MS2 gives a sheet of Cd2SeTe a density of states within about 0.2 eV of the Fermi energy of 0.183 states/eV per atom. GGA-PBEsol gives LaTiSc2O6 in R32 a density of states within about 0.2 eV of the Fermi energy of 0.443 states/eV per atom, a spin polarisation of the electronic states near the Fermi level of 100 % and a maximum local spin moment of 0.846 μB.